Formula  Case  Functional  Remark  Energy barrier for a neighboring Nb atom to hop into the vacancy [eV]
Nb vacancy (V_Nb) in amorphous Ni60Nb40  mean over sites  r²SCAN  not checked against measurements; a learned potential made the glass; only 2 sites gave a value; sites were chosen for an easy hop of the host's atom  0.80